Simulation summary

reaction Ti(CH3)2Cp2* → Ti(cyclo[CCHCHCHCH])(CH3)2(Cp)* + H* on Si-terminated C54-TiSi2(111) precovered with 5.5 I per nm², 1.82 nm² cell
functional: RPBE//rev-vdW-DF2
remark: the surface itself rearranges; the layer rearranges into a higher form than its reference, and a lower one may exist; the clean surface was searched harder than the layer
transition-state destabilization relative to the clean surface, both energies referenced to the gas (positive = less stable): 1.43 eV

clean Si(001)-(2×1) surface with one As substituted just below the reaction site, reaction SiH2Cl2(g) → SiHCl2* + H* (dissociative adsorption) at the two atoms of one dimer (bare Si and bare Si), 2.36 nm² cell
functional: r2SCAN+rVV10
remark: not checked against measurements
pre-reaction adsorption energy, negative when bound: -0.45 eV

cubic Al2Pt (Fm-3m), P_i diffusion, at rest P takes a site of Pt and pushes that atom out, under 1 bar each of PH3 and H2, as if the solution stayed dilute and no compound formed
functional: r2SCAN + harmonic transition-state theory
remark: not checked against measurements; the lowest interstitial has a host atom off its site, which may take a high barrier to reach; in the undisturbed crystal it would dissolve less, bind to vacancies much more strongly and perhaps move faster; reaching this path from the most stable site may cost more; beyond the dilute limit, so only a formal value
log₁₀ of the permeability Φ (atoms m⁻¹ s⁻¹) at 100 °C: -6.5
log₁₀ of the permeability Φ (atoms m⁻¹ s⁻¹) at 400 °C: 7.0
log₁₀ of the permeability Φ (atoms m⁻¹ s⁻¹) at 800 °C: 13.4

low quartz (SiO2), Mg-S pair (Mg_Si–S_O), charge +1, spin 1/2, about C1 symmetry, nucleus: O with 1 Si at 1.57 Å and 1 Mg at 1.84 Å, 3.06 Å from the atom with the most spin
functional: HSE06 hybrid DFT
remark: this charge is never the stable one
PAW-sphere p spin population of the atom: 0.006 electrons

heterostructure of SiO2 on 4H-SiC with (1-100) substrate orientation, Si atom (bonded to 3 C at 1.83 Å; 2.1 Å from the defect's centre; 5.5 Å into the 4H-SiC from the interface) at a C vacancy (charge +2; 5.6 Å into the 4H-SiC from the interface) in a stack
functional: HSE06 hybrid DFT
remark: one small model of the interface
ground-state intrinsic atomic orbital (IAO) charge on the silicon atom: 0.96 e

V_N defect in the interface region of Al2O3 on Al0.25Ga0.75N(0001), 3.5 Å into the Al0.25Ga0.75N from interface 2, the N face, (000-1), of Al0.25Ga0.75N against Al2O3, at a site bonded to 4 Ga
functional: HSE06 hybrid DFT
remark: one site in one model; not converged with the cell's size; this method missed its lab check
U_eff (q = +2): -0.33 eV

EtOH adsorbed on TiN(111), with a full layer of F in the places of the next N, coverage 1.08 per nm², intact
functional: r2SCAN+rVV10
remark: an idealized termination
energy cost of deforming the surface to its adsorbed geometry: 0.02 eV
energy cost of distorting the adsorbate from its free geometry to its adsorbed geometry: 0.00 eV
interaction energy between the deformed adsorbate and the deformed surface: -0.31 eV
non-local van der Waals contribution to the adsorption energy: -0.20 eV

6-layer stack of BN in Ab Bc Ab Bc Ca Bc stacking, sites lettered from the bottom, anions in capitals
functional: rev-vdW-DF2 with spin-orbit coupling
remark: not checked against measurements
calculated energy band gap: 4.1 eV

rutile TiO2 (P42/mnm), Ga on Ti's site next to interstitial H, charge -1, spin 1/2, about C1 symmetry, nucleus: Ga with 6 O at 1.94 to 2.03 Å, part of the defect, 3.5 Å from the atom with the most spin
functional: HSE06 hybrid DFT
remark: the isotropic part lacks core polarization
A_iso(⁶⁹Ga): 1.88 MHz
anisotropic part (A∥ − a_iso)/2 of the ⁶⁹Ga hyperfine interaction: 0.30 MHz

alpha-quartz GeO2 (P3121), Al on Ge's site next to Y on Ge's site, charge -1, spin 1/2, about C1 symmetry, nucleus: Y with 4 O at 2.07 to 2.22 Å, part of the defect, 2.22 Å from the atom with the most spin
functional: HSE06 hybrid DFT
N↑ − N↓ in the atom's Voronoi cell: -0.002 electrons
local s-channel spin population (PAW-sphere projection): -0.002 electrons
PAW-sphere p spin population of the atom: 0.001 electrons
d-projected spin magnetization within the atom's PAW sphere: -0.007 electrons
f-projected spin magnetization within the atom's PAW sphere: 0.001 electrons

clean Si(001)-2×1, band of the Sn-H stretch of SnH bonded to three Si (one mode per cell) at the reacting site after the step GeH4(g) → GeH3* + H* (at the two atoms of one dimer (bare Si and bare Sn)), 2.4 nm² cell
functional: r2SCAN+rVV10
remark: the product may have lower forms
mean internuclear distance r of the bonds taking part in the stretch: 1.715 Å
bond-projected interatomic force constant in Cartesian coordinates: 12.4 eV/Å²

non-crystalline In–Ga–Zn oxide with [In]:[Ga]:[Zn] = 1:1:2, O atom (of a hydroxyl; neighbours Ga at 1.85 Å (which has 4 O), In at 2.16 Å (5 O); H at 0.990 Å; 0.99 Å from the defect) at interstitial H (charge +1; as a hydroxyl; nearest metals Ga at 2.4 Å, Ga at 2.6 Å, In at 2.8 Å, Zn at 3.1 Å and In at 3.3 Å)
functional: LAK with a full core hole on r2SCAN geometries
remark: such values missed their lab check; a learned potential made the glass
defect-induced shift of the same atom's O K-edge onset: 2.48 eV
O K-edge XANES centroid shift (same atom, with defect minus without): 0.80 eV

orthorhombic Co2Si (Pnma), randomly distributed substitutional Co on Si sites, 6.2 per 100 lattice sites, or 19% of the Si sites, begun with parallel moments, atoms at rest, averaged over directions
functional: PBEsol + Kubo-Greenwood
remark: may be somewhat high, as the method gives the perfect crystal a resistivity too; unreliable and perhaps mostly an artifact, as the method gives even the perfect crystal a sizable resistivity; the host has few or slow carriers, so it may be off severalfold; functionals differ widely on it; any ferromagnetism of this host is weak, and may not be real
spin-resolved residual resistivity for spin aligned with the starting magnetization: 130 μΩ-cm
residual resistivity ρ_↓ of the spin channel antiparallel to the initial magnetic moments: 380 μΩ-cm

amorphous indium-gallium oxide (1:2 In:Ga), O atom (bonded to 3 Ga; 3.06 Å from the defect) at interstitial H (charge -1; as a hydroxyl; nearest metals Ga at 2.5 Å, In at 2.7 Å, Ga at 2.8 Å, Ga at 3.0 Å and In at 3.1 Å)
functional: HSE06 on r2SCAN geometries
remark: such values missed their lab check; a learned potential made the glass; metals trap two of the electrons, and in HSE06 such forms are almost never as stable as charge +1
¹⁷O quadrupolar coupling constant C_Q: 5.66 MHz

aqueous SiF-O at a bridgehead of the cage Si(OSiH2O)3SiH, before any attack on the bond shown by the dash
functional: B3LYP-D4/C-PCM
Si–O distance to the leaving group: 1.615 Å

loss of one Br atom from adsorbed SiHBr to the surface, forming SiH* and Br*, on Si-terminated Mo5Si3(110)
functional: RPBE//rev-vdW-DF2
remark: not checked against measurements
surface reaction energy ΔE, each adsorbate in its own cell: -0.31 eV